BeHgZn3S3Te2 [Cm] by MACE-MPA-0+D3(BJ) (machine-learned potential) -> mean atomic volume 22.4 Å^3/atom
Cd3Mg2STe4 [R3m] by r2SCAN meta-GGA -> mean atomic volume 32.5 Å^3/atom